Calculated properties

When the (102) surface of ScNi3 (P-4m2) is calculated with r²SCAN, the surface energy σ is 2.04 J m⁻².
We ran r²SCAN+rVV10 on a (100)-oriented Ir4Si3As2Te3 surface (Pc, No. 7) (remark: may be polar) and found that its surface energy σ is 1.51 J m⁻².